Computed values

With HSE06 hybrid DFT, we obtain for a vacant Zr site (Vac(Zr)) in ordered Hf₀.₅Zr₀.₅O₂ (space group Pc, monoclinic) (net spin 0 μB at charge -2 and 1 μB at charge -3, in a metastable form at charge -3) (remark: a lower electronic state was found; one charge is never the lowest (negative U); from an extrapolated curve; such values missed their lab check) a Franck–Condon shift dFC in charge state -3, from the geometry of charge state -2 of 4.35 eV. Calculations on the W interstitial (Wᵢ) in wurtzite gallium nitride (space group P6₃mc, hexagonal) (net spin 2 μB at charge +2 and 1 μB at charge +1, in a metastable form at charge +1) with HSE06 hybrid DFT (remark: such values missed their lab check) yield a Franck–Condon shift dFC in charge state +2, from the geometry of charge state +1 of 0.59 eV, a Huang–Rhys factor on the q = +2 potential energy surface, starting from the q = +1 structure of 18, a 1D effective phonon energy ħΩ, charge +2, +2/+1 CCD of 26 meV, a Franck–Condon shift dFC in charge state +1, from the geometry of charge state +2 of 0.53 eV, a Huang–Rhys factor on the q = +1 potential energy surface, starting from the q = +2 structure of 17 and a 1D effective phonon energy ħΩ, charge +1, +2/+1 CCD of 26 meV.